First-principles data

MgMn3SeTe3 (Amm2) | GAM (remark: not the ground state) | CBM effective mass: 0.11 m₀
CdCu2In2Se5 (Cm), +0.8% biaxial strain parallel to (001) | PBE0 | calculated bandgap energy: 1.2 eV
tetradymite-type Bi2SeTe2 (R-3m), under uniaxial strain of +0.75% in the [1-100] direction | GFN1-xTB (tight binding) | V/N: 29 A^3/atom
Y2Mn3CrSi4 (P-4m2) | SevenNet-l3i5 (machine-learned potential) | V/N: 16 A^3/atom
BMg2Pd6 (Fm-3m), under uniaxial strain of -1.5% in the [110] direction | r2SCAN meta-GGA | N(E) within ~0.2 eV of EF: 0.294 states/eV per atom | E_strain: 1.756 meV/atom | uniaxial normal stress (compression negative): -2.577 GPa
Ce2LaOSn (P4/mmm) | r2SCAN meta-GGA | N(E) within ~0.2 eV of EF: 1.322 states/eV per atom | DOS spin polarization near EF: 37.44 % | highest spin magnetic moment among all atomic sites: 0.961 Bohr magnetons
Ta2Sn (P63/mmc) | DFT (PBEsol) | V/N: 19 A^3/atom
TmMg3 (Pm-3m) | r2SCAN meta-GGA | heat of formation: 0.0 eV/atom
Ti5VAlC3 (R3m), -1% uniaxial strain along [0001] | DFT (PBEsol) | magnetic moment: 0.0 μB per atom
selenium dioxide (Pmc2_1), +0.75% biaxial strain parallel to (100) | HSE06+BSE | electron–hole binding energy of the lowest direct excitonic state: 1.312 eV | lowest optically allowed excitonic transition energy: 4.216 eV | strong optical absorption onset E_onset at 10 μm⁻¹: 4.045 eV | R at 589 nm: 12.82 % | refractive index at 589 nm: 2.115 [expt.: unstrained SeO2 (P42/mbc): refractive index = 1.76 (at 589 nm)]
Co5Ni3Pt2 (P3m1), at 20 GPa | DFT (PBEsol) | ΔV/V0: -6.826 %
Ag2CuMg3Y3 (P-62m) | PET-MAD-S 1.6 (machine-learned potential) | softest optical mode frequency at q = 0 (negative if unstable): 74.61 1/cm
NaBaTiBiO6 (F-43m) | MACE-MPA-0 (machine-learned potential) (remark: without LO-TO splitting) | highest Γ-point phonon frequency: 708 1/cm
MoO12W3 (Pmmm), +1.6% biaxial strain parallel to (010) | PET-MAD-S 1.6 (machine-learned potential) | E_strain: 8.258 meV/atom | direction-averaged in-plane stress σip (positive for tension): 5.997 GPa
Au3CuSn3 (R-3) | r2SCAN-L (remark: doubtful: it includes the strain energy of another functional's geometry) | heat of formation: 0.0 eV/atom
BaGeNi2 (P6_3/mmc) | PBEsol+SOC | N(E) within ~0.2 eV of EF: 0.812 states/eV per atom
Mo2S8TaZr (Pmm2), +2% biaxial strain parallel to (010) | DFT-LDA | N(E) within ~0.4 eV of EF: 0.548 states/eV per atom
OsPd8 (I4/mmm) | DFT (PBEsol) | DOS spin polarization near EF: 6.54 % | Hill-averaged shear modulus GH: 76.33 GPa | Hill-averaged Young's modulus: 205.5 GPa | C11: 340.2 GPa | C12: 135.3 GPa | C13: 189.9 GPa
As3Ir4MnY2 (P-4m2) | r2SCAN meta-GGA (remark: not the ground state; doubtful) | heat of formation: -0.8 eV/atom
Ti2BAs (Cmcm) | DFT (PBEsol) | elastic Debye temperature θD: 595.8 K
Ge2HfNi2Si2Zr3 (Cm), at 2.5 GPa | WC | N(E) within ~0.2 eV of EF: 0.575 states/eV per atom
Mg2HgCdSe4 (P3m1) | HSE06 hybrid DFT | calculated Eg (direct): 1.530 eV | Hill-averaged shear modulus GH: 16.46 GPa | Hill-averaged Young's modulus: 44.47 GPa | C11: 73.57 GPa | C12: 41.79 GPa | C13: 34.13 GPa
GaBNAs (Pmm2) | RPA@r2SCAN | heat of formation: 0.0 eV/atom
AsS4Sc4 (C2/m), under uniaxial strain of +3% in the [100] direction | r2SCAN meta-GGA | N(E) within ~0.2 eV of EF: 0.273 states/eV per atom | E_strain: 5.964 meV/atom | uniaxial normal stress (compression negative): 3.076 GPa
Cu4P3Se4 (P-1) | M08-SO | calculated bandgap energy: 4.0 eV
CrO2Sr (P4/mmm) | r2SCAN meta-GGA (remark: not the ground state) | magnetic moment: 1.0 μB per atom
HfBi2Sb (Cmc21) | DFT (PBEsol) | N(E) within ~0.2 eV of EF: 0.491 states/eV per atom | Hill-averaged shear modulus GH: 37.94 GPa | Hill-averaged Young's modulus: 97.30 GPa | Poisson's ratio νH in the Hill approximation: 0.282 | longitudinal wave speed cL in a polycrystal: 3.298 km s⁻¹ | aggregate shear-wave velocity VS: 1.816 km s⁻¹
Eu2H3I (P-3m1) | DFT (PBEsol) | softest optical mode frequency at q = 0 (negative if unstable): 76.45 1/cm
SSeTe2Zr2 (Pmm2) | DFT (PBEsol) | R at 589 nm: 42.07 % | refractive index at 589 nm: 3.582 | extinction coefficient κ (λ = 589 nm): 1.933 | refractive index at 193 nm: 1.690 | extinction coefficient κ (λ = 193 nm): 1.571
YInN2 (C2/m) | r2SCAN meta-GGA | calculated bandgap energy: 1.7 eV
HgPb2Sn3Te6 (C2/m), under uniaxial strain of -0.8% in the [010] direction | r2SCAN meta-GGA | distance from mercury to the furthest atom in its first coordination sphere: 3.299 Å | mean strain normal to the load axis: 0.275 %
LaO6SbZr (P312) | HSE06 hybrid DFT (remark: doubtful: it includes the strain energy of another functional's geometry) | heat of formation: -2.8 eV/atom